Computed values

M06-SX run on SiSn (P-6m2), (0001) biaxial strain, ε = +1% finished: computed Eg (direct) = 0.554 eV
hybrid DFT (HSE06) run on Ga2CoFe (C2/m) (remark: doubtful: it relaxed to a cell whose proportions differ from the given one's by over 8%) finished: computed Eg = 0.00 eV
SevenNet-0 (machine-learned potential) run on Na5Ge2 (R-3m) finished: bulk modulus K = 16 GPa
revTPSS run on GaBa3O (Pm-3m) (remark: doubtful: it includes the strain energy of another functional's geometry) finished: E_form = -1.18 eV per atom
HSEsol run on Sn2Zn2Se3Te (Cm) finished: average volume per atom = 27.3 Å³ per atom
DFT (PBEsol) run on Pb2CdSeS2 (C2/c) (remark: doubtful: it relaxed to a cell whose proportions differ from the given one's by over 8%) finished: effective mass of electrons = 0.18 m_e
hybrid DFT (HSE06) run on PbCu2GeCl6 (R-3) (remark: doubtful: the cell's symmetry or starting geometry may have kept it from a lower structure) finished: mass density = 3.921 g cm⁻³, mean nearest-neighbour distance = 2.364 Å, lattice constant a = 6.773 Å, lattice parameter c = 19.82 Å, ⟨dNN⟩ (Cu site, 6-fold coordination) = 3.075 Å
DFT (PBEsol) run on SrO2 (Immm), at 5 GPa finished: lowest zone-center optical phonon frequency (negative if imaginary) = 199.7 cm-1